Calculated properties

Calculations on rhombohedral CeSnO4 [R-3m] (superlattice with a 1 + 1 repeat) with rev-vdW-DF2 yield a bulk modulus of 161 GPa.